With r2SCAN ΔSCF on r2SCAN+rVV10 geometries, we obtain for an O atom (bonded to C, and to Si of the surface; O-C 1.31 Å, O-surface Si 1.83 Å) of intact adsorbed Cr(CO)6 on bare Si(100), with buckled dimers (p(2×2)) (coverage 0.85 per nm²) (remark: not checked against measurements) an initial-state part of the O 1s shift (relative to O bonded to C in gaseous Cr(CO)6) of -0.24 eV. Calculations on the reaction MoO2Br2* → MoOBr2* + O* on Mo/N-terminated β-Mo2N(001) with r2SCAN+rVV10//rev-vdW-DF2 (remark: this method puts whole depositions too far uphill) yield a reaction energy (each species adsorbed separately) of 1.44 eV. With PW6B95-D3(BJ)//ωB97X-D3(BJ), we obtain for the product complex of the gas-phase ligand exchange Ir(acac)(CO)2 + AlH(CH3)2 → IrH(CO)2 + Al(acac)(CH3)2 (singlet; acac: acetylacetonate) (remark: not checked against measurements) an enthalpy at 298 K relative to the separated reactants of -186.3 kJ/mol. With HSE06//r2SCAN+rVV10, we obtain for the removal of one surface atom as H2O(g) on fluorinated monoclinic ZrO₂(-111) (restructured, F-bearing) after a surface uptake of 4.5 HF nm⁻² (1.33 nm² supercell) (remark: not checked against measurements; a rebuilt layer, which a real surface needn't reach; an upper bound) a removal energy (at the easiest site found, with any ligands taken from the surface) of 1.13 eV. Calculations on a surface Mo atom (bonded to 10 Mo, and to Si of the adsorbate; 0.1 Å below the adsorbate-free surface's top heavy atom) beside the adsorbed product of the step SiCl4 → SiCl3* + Cl* on clean Mo(110) (at a coverage of 0.89/nm²) with r2SCAN ΔSCF on r2SCAN+rVV10 geometries (remark: its lab check passed, but had no case like this; the product may have lower forms) yield a core-level Mo 3d5/2 binding energy (from the Fermi level, calibrated to one measured line) of 227.42 eV, a core-level Mo 3d5/2 binding-energy shift (relative to the substrate's own line) of -0.48 eV, an initial-state part of the Mo 3d5/2 shift (relative to the substrate's own line) of -0.47 eV and a final-state (screening) part of the Mo 3d5/2 shift (relative to the substrate's own line) of -0.01 eV. With PBE0-D3(BJ)//ωB97X-D3(BJ), we obtain for the Re⁺ + NH₂⁻ ion-pair channel in electron collisions with gas-phase Re(NH₂) (remark: not checked against measurements) a thermochemical threshold energy at 0 K of 9.71 eV. Calculations on cation-deficient wurtzite Al₀.₇₅Sc₀.₂₅N with 2.08% of cation sites vacant to compensate Zr on 6.25% of cation sites ((0001) epitaxial film, +2% biaxial strain, alloy modeled by one Al₃₂Sc₁₂Zr₃N₄₈ SQS) with r2SCAN (remark: the same calculation in r2SCAN+rVV10 missed its lab check) yield an optical permittivity perpendicular to c of 5.06 and an optical permittivity along c of 5.38. With ωB97X-D3(BJ), we obtain for gaseous W(NtBu)2⁺ (doublet, cation of: bis(tert-butylimido)tungsten) a Hirshfeld charge on the W atom of 0.89 e, a Hirshfeld charge on each tert-butylimido ligand of 0.06 e, a Hirshfeld spin population on the W atom of 1.11 and a Hirshfeld spin population on each tert-butylimido ligand of -0.06.